Simulation summary

We ran hybrid DFT (HSE06) on Zr2Ga (space group I4/mcm) (remark: without LO-TO splitting) and found that its maximum zone-center phonon frequency (no LO-TO splitting) is 230 1/cm.